Computed values

- Hf2Ti2VN5 [R-3m], neutral V vacancy, 40-atom cell: r²SCAN density of electronic states g(E) within roughly 0.4 eV on either side of the Fermi level 0.414 states/eV per atom
- ordered Ta0.75Nb2.25Cr [Pm-3m]: PBEsol density of electronic states g(E) within roughly 0.4 eV on either side of the Fermi level 1.193 states/eV per atom, energy relative to the composition-weighted average of Nb3Cr and Ta3Cr in their Fm-3m forms 14.90 meV/atom
- Y8AsP3Te4 [R-3m]: PBEsol density of electronic states g(E) within roughly 0.4 eV on either side of the Fermi level 0.348 states/eV per atom
- MgGa [P-6m2], Si substituting for Ga, 1 in 18: LDA (remark: doubtful) density of electronic states g(E) within roughly 0.4 eV on either side of the Fermi level 0.341 states/eV per atom
- AlCuIrRu [P4mm]: HSE06 density of electronic states g(E) within roughly 0.4 eV on either side of the Fermi level 0.547 states/eV per atom
- Al2Re3Mn [Amm2]: PBEsol (remark: doubtful: it relaxed to a cell whose proportions differ from the given one's by over 8%) density of electronic states g(E) within roughly 0.4 eV on either side of the Fermi level 0.526 states/eV per atom, G_VRH 137.8 GPa, E_Hill 350.8 GPa, ω_max(Γ) of the simulation cell 357.4 1/cm, energy relative to the composition-weighted average of Mn2Al and Re2Al in their I4/mmm forms 29.34 meV/atom, Hill-averaged Poisson ratio 0.273
- V3Mn4Si [R-3m], Nb substituting for V (8-fold site), 1 in 12: SOGGA density of electronic states g(E) within roughly 0.4 eV on either side of the Fermi level 0.661 states/eV per atom, spin polarization P close to the Fermi level -25.83 %, total spin moment per cell 3.813 Bohr magnetons, largest atomic spin magnetic moment 0.567 Bohr magnetons
- ordered Sn0.5Ge0.5 [Cm], neutral missing Ge atom (next to 2 Ge and 2 Sn), 36-site supercell: SG4 density of electronic states g(E) within roughly 0.4 eV on either side of the Fermi level 0.242 states/eV per atom
- TaTiC2 [P4mm], Zr atom occupying a Ta lattice site (site 3 of 3), 1 of 12 replaced: PBEsol density of electronic states g(E) within roughly 0.4 eV on either side of the Fermi level 0.283 states/eV per atom
- InFe2Hf3 [P4/mmm], neutral Hf-on-Fe antisite, 24-site supercell: AM05 density of electronic states g(E) within roughly 0.4 eV on either side of the Fermi level 0.792 states/eV per atom
- Al5Ir [I4/mcm]: HSE03 density of electronic states g(E) within roughly 0.4 eV on either side of the Fermi level 0.252 states/eV per atom
- Ag4Y3Ca [P4/mmm], neutral native Y interstitial, 32-site supercell: PBEsol density of electronic states g(E) within roughly 0.4 eV on either side of the Fermi level 0.728 states/eV per atom
- zirconium disilicide [Cmcm], Mn atom occupying a Si lattice site (next to 2 Si and 6 Zr), 1 of 36 replaced: LDA density of electronic states g(E) within roughly 0.4 eV on either side of the Fermi level 0.260 states/eV per atom, spin polarization P close to the Fermi level 1.30 %, total spin moment per cell 3.708 Bohr magnetons, largest atomic spin magnetic moment 3.486 Bohr magnetons
- Hf3Si2 [P4/mbm], Pb atom occupying a Hf lattice site (6-fold site), 1 of 18 replaced: optB88-vdW density of electronic states g(E) within roughly 0.4 eV on either side of the Fermi level 0.604 states/eV per atom
- Mg5Zn [P4/mmm], neutral O interstitial, 54-atom cell: r²SCAN density of electronic states g(E) within roughly 0.4 eV on either side of the Fermi level 0.363 states/eV per atom
- AlV3Nb2 [P6_3/mmc], Ti atom occupying a Nb lattice site, 1 of 12 replaced: PBEsol density of electronic states g(E) within roughly 0.4 eV on either side of the Fermi level 1.083 states/eV per atom
- nickel diphosphide [Pnnm], Ag atom occupying a Ni lattice site, 12.5% Ag-doped: HSE12 density of electronic states g(E) within roughly 0.4 eV on either side of the Fermi level 0.182 states/eV per atom
- CoZr6Si2 [P31m]: SG4 density of electronic states g(E) within roughly 0.4 eV on either side of the Fermi level 1.055 states/eV per atom
- C54 TiSi2 [Fddd], Mg substituting for Ti, 1 in 12: HSE06 density of electronic states g(E) within roughly 0.4 eV on either side of the Fermi level 0.293 states/eV per atom
- GaPd4La [Cmmm], Sn atom occupying a Ga lattice site, 25% Sn-doped: r2SCAN+D3(BJ)-ATM density of electronic states g(E) within roughly 0.4 eV on either side of the Fermi level 0.362 states/eV per atom
- Ce2NiGa10 [I4/mmm]: PBEsol density of electronic states g(E) within roughly 0.4 eV on either side of the Fermi level 1.517 states/eV per atom, largest atomic spin magnetic moment 0.606 Bohr magnetons
- Rh2W [Pnma]: SOGGA density of electronic states g(E) within roughly 0.4 eV on either side of the Fermi level 0.572 states/eV per atom
- PdMg5 [P31m], Pt atom occupying a Pd lattice site, 1 of 12 replaced: r2SCAN-L density of electronic states g(E) within roughly 0.4 eV on either side of the Fermi level 0.382 states/eV per atom
- Pd8Al2Sb [C2/m]: r²SCAN density of electronic states g(E) within roughly 0.4 eV on either side of the Fermi level 0.382 states/eV per atom